{"formula": "Rb2Pb2PAs", "sg": "#156", "xc": "PBEsol", "lowest optical phonon frequency at Γ (imaginary shown as negative) [cm^-1]": 27.82}
{"formula": "Ta16AgAu", "sg": "#12", "xc": "HSE06", "calculated electronic band gap [eV]": 0.00}
{"formula": "MoS2", "sg": "C2/m", "xc": "PBEsol+DMFT", "calculated electronic band gap [eV]": 0.00}
{"formula": "TaFeAgO6", "sg": "#149", "xc": "MACE-MPA-0 (machine-learned potential)", "atomic volume [Å^3/atom]": 12.1}
{"formula": "MgBi4O8", "sg": "#2", "xc": "TM", "hole conductivity effective mass (directional harmonic mean) [m0]": 1.251, "median optical transition energy E_med [eV]": 5.067}
{"formula": "W2RuCo5", "sg": "#38", "xc": "r2SCAN+rVV10", "remark": "doubtful: it includes the strain energy of another functional's geometry", "heat of formation [eV atom⁻¹]": 0.10}
{"formula": "CeCuHf2N4", "sg": "#63", "xc": "PBEsol", "magnetic moment [μB per atom]": 0.05}
{"formula": "Ta7VC4", "sg": "#6", "xc": "PET-MAD-S 1.6 (machine-learned potential)", "shear modulus (VRH average) [GPa]": 133.5, "VRH-averaged elastic modulus E [GPa]": 340.0, "Hill-averaged Poisson ratio": 0.273, "longitudinal acoustic velocity (polycrystalline average) [km/s]": 5.508, "polycrystalline transverse sound velocity [km/s]": 3.077, "Debye temperature ΘD from the average sound velocity [K]": 429.4}
{"formula": "PdCu", "sg": "#59", "case": "fixed PdAg cell", "xc": "r2SCAN", "remark": "doubtful: the average over energy may be far from the value at the Fermi level itself, and can even change the other way", "density of states within about 0.2 eV of the Fermi energy [states/eV per atom]": 0.570}
{"formula": "CO2", "sg": "#64", "xc": "optB86b-vdW", "hole conductivity effective mass (directional harmonic mean) [m0]": 2.872}
{"formula": "MgBeSnPbAs4", "sg": "#5", "case": "C2-ordered", "xc": "r2SCAN", "remark": "doubtful: the gap is so narrow that the bands may be inverted", "me* [m0]": 0.20}
{"formula": "MoPtAu", "sg": "#65", "xc": "PET-OMat-S (machine-learned potential)", "lowest optical phonon frequency at Γ (imaginary shown as negative) [cm^-1]": -110.8}
{"formula": "MgCd3SeTe3", "sg": "#160", "xc": "PBEsol", "lattice constant a [Å]": 4.504, "unit-cell edge length c [Å]": 44.02, "density [g/cm3]": 5.303, "mean distance to the closest neighbouring atom [Å]": 2.738}
{"formula": "C2N2S4", "sg": "#14", "xc": "r2SCAN+D3(BJ)", "calculated electronic band gap [eV]": 3.01}
{"formula": "Ga4AlN3As2", "sg": "#8", "xc": "HSE06", "remark": "doubtful: it includes the strain energy of another functional's geometry", "heat of formation [eV atom⁻¹]": -0.39}
{"formula": "InGa2B2P5", "sg": "#160", "xc": "r2SCAN", "hole conductivity effective mass (directional harmonic mean) [m0]": 0.330}
{"formula": "Mg2RuCu", "sg": "#123", "case": "(110) biaxial strain, ε = +1%", "xc": "PBEsol", "atomic volume [Å^3/atom]": 14.9}
{"formula": "RbMgLiTe2", "sg": "#119", "xc": "TM", "atomic volume [Å^3/atom]": 30.9}
{"formula": "Ba5As3", "sg": "P63/mcm", "case": "+4.5% biaxial strain in the (0001) plane", "xc": "MACE-MPA-0 (machine-learned potential)", "energy difference ΔE with respect to the unstrained lattice [meV per atom]": 26.28, "average in-plane stress (tensile positive) [GPa]": 2.249}
{"formula": "NpFe2Si2", "sg": "#139", "xc": "PBEsol+SOC", "magnetic moment [μB per atom]": 0.42}
{"formula": "TiPtIn", "sg": "#194", "xc": "HSE06", "density of states within about 0.2 eV of the Fermi energy [states/eV per atom]": 0.361}
{"formula": "Ru9O10", "sg": "#2", "xc": "PBEsol", "lowest optical phonon frequency at Γ (imaginary shown as negative) [cm^-1]": 72.84}
{"formula": "Sb4N6Se", "sg": "#58", "xc": "r2SCAN", "heat of formation [eV atom⁻¹]": 0.88}
{"formula": "Mn2FePtPd2", "sg": "#99", "xc": "mBEEF", "remark": "not the ground state", "density of states within about 0.2 eV of the Fermi energy [states/eV per atom]": 0.487, "DOS spin polarization near EF [%]": -46.61, "largest local magnetic moment (spin contribution) [Bohr magnetons]": 4.122}